DFT results

Q: What does r2SCAN give for the (-111) surface of Ti4SnO10 (P-1)?
A: The γ_surf is 0.72 J m-2.

Task: estimate the r2SCAN+rVV10 result for a (001)-oriented surface of NaPb4S5 (I4/m).
Answer: γ_surf 0.39 J m-2

Task: estimate the r2SCAN result for the (120) surface of PHS2 (Pna21).
Answer: γ_surf 0.07 J m-2

Q: What does r2SCAN+rVV10 give for a (010)-oriented surface of Th4SiBi3 (P2/c)?
A: The γ_surf is 1.11 J m-2.

Task: estimate the r2SCAN result for a (110)-oriented surface of orthorhombic silver indium disulfide.
Answer: γ_surf 0.43 J m-2

Q: What does r2SCAN give for a (010)-oriented surface of Cu2CdGeSe2S2 (Pmn2_1)?
A: The γ_surf is 0.19 J m-2.

Q: What does r2SCAN give for the (001) surface of Sc2Hf2N3 (C2/m)?
A: The γ_surf is 1.76 J m-2.

Task: estimate the r2SCAN result for a (314)-oriented surface of MnGaAl2 (P4_2/mnm).
Answer: γ_surf 1.45 J m-2

Q: What does r2SCAN+rVV10 give for a (110)-oriented surface of B2 ScCu (Pm-3m)?
A: The γ_surf is 1.59 J m-2.

Task: estimate the r2SCAN result for a (010)-oriented surface of In5Se5Br (Pmn2_1).
Answer: γ_surf 0.23 J m-2

Q: What does r2SCAN give for the (01-12) surface of Ba4ZrRu3O12 (R-3m)?
A: The γ_surf is 1.01 J m-2.

Q: What does r2SCAN give for a (10-10)-oriented surface of SrNi2Al9 (P6/mmm) (spin polarization neglected)?
A: The γ_surf is 1.08 J m-2.